Computed values

compound  symmetry  method  remark  formation energy per atom [eV/atom]
tetragonal V2MoSi  P42/mmc  DFT (r2SCAN)  -  -0.5
orthorhombic LaAuIn  Pnma  BEEF-vdW  doubtful: it includes the strain energy of another functional's geometry  -0.7
CsKAgSb  Ama2  hybrid DFT (HSE06)  doubtful: it includes the strain energy of another functional's geometry  -0.4
orthorhombic Ti12C3ON2  Cmm2  DFT (r2SCAN)  -  -1.2